Compound	System	Theory	Remark	Result
the aqueous cleavage of the Si-N bond of Si(NH2)2F-NHSiH3 (a cluster model of silicon nitride) by HCl	3 further explicit waters, etchant at 1 mol/L, its parts already together, an alternative to the lowest path found, associative path	r²SCAN-D4/SMD//B3LYP-D4	this method missed its lab check; ωB97M-V's Si-N barriers are far below those from measured etch rates	largest free energy barrier at 25 °C measured from the reactants or any preceding minimum 75.6 kJ mol⁻¹
Si–O bond cleavage in Si(OH)3-OH by H3PO4 with H3O⁺ in aqueous solution	associative alternative to the most favorable pathway found, 1 M etchant as a preformed complex, 3 added explicit waters	r²SCAN-D4/SMD//B3LYP-D4	this method missed its lab check	largest free energy barrier at 25 °C measured from the reactants or any preceding minimum 61.6 kJ mol⁻¹
Si–Si bond oxidation in SiH2(SiH3)-SiH3 (Si cluster model) by aqueous HO2⁻	4 additional explicit water molecules, 1 M etchant, stepwise oxidation	DLPNO-CCSD(T)/CBS//B3LYP-D4 plus ωB97M-V/SMD solvation	this method missed its lab check	largest free energy barrier at 25 °C measured from the reactants or any preceding minimum 43.7 kJ mol⁻¹; decadic logarithm of the Eyring–Polanyi rate per bond in s⁻¹ at 25 °C with etchant at 1 mol dm⁻³ 5.1
Si(NHSiH3)F2-NHSiH3 + N(CH3)4⁺/OH⁻ reaction in water (Si–N cleavage, silicon nitride cluster model)	associative reaction path, 1 M etchant as a preformed complex, 3 added explicit waters	LC-ωPBE-D3(BJ)/SMD//B3LYP-D4	this method missed its lab check; ωB97M-V's Si-N barriers are far below those from measured etch rates	largest free energy barrier at 25 °C measured from the reactants or any preceding minimum 49.4 kJ mol⁻¹; per-bond log10 TST rate (rate in s⁻¹) for 1 M preassociated etchant at T = 25 °C 4.1